Compound  Space group  Case  Theory  Remark  Valence band maximum below the vacuum level [eV]  expt.
(100) CuAgS surface  Cmcm, orthorhombic  7.8-Å-thick slab  LDA  -  5.81  -
4H-SnS2  P63mc  sheet, 4 layers  TPSS  -  6.67  SnS2 (P-3m1): ionisation energy = 6.44 eV (single crystal, 300 K, slight surface contamination, possible band bending, XPS)
(11$\bar{2}$0) ZnCdTe$_2$ surface  P3m1, trigonal  8.8-Å-thick slab  r²SCAN+D3(BJ)  -  5.64  -
(10$\bar{1}$0) wurtzite GaN surface  -  5.6-Å-thick slab  PBE  -  5.71  GaN (P63mc): ionisation energy = 7.5 eV (p-type; sum of electron affinity and band gap)
(111) cubic PtK$_2$Br$_6$ surface  -  17.3-Å-thick slab  PBE  -  6.23  -
(10$\bar{1}$0) SiC surface  P6$_3$/mmc, hexagonal  4.9-Å-thick slab  PBE  -  5.81  SiC (cubic, F-43m): ionisation energy = 7 eV (photoemission threshold)
monoclinic HfO2  P21/c  (010) surface, 5.2 Å film  PBE  -  3.90  -
MoWSe$_2$Te$_2$  Cm, monoclinic  freestanding sheet, 2 ML  LDA  -  5.13  -
W$_2$S$_3$Se  Pm, monoclinic  freestanding sheet, 1 monolayer  rev-vdW-DF2  doubtful  5.33  -
SiSe2  I-42d  (110) surface, 10.0 Å film  PBE0@PBE  -  7.24  -
In$_2$SeS  P6$_3$mc, hexagonal  freestanding sheet, 1 monolayer  PBE+D3  doubtful  6.06  -
(010) Al$_4$P$_2$AsSb surface  Cm, monoclinic  8.1-Å-thick slab  PBEsol  -  5.37  -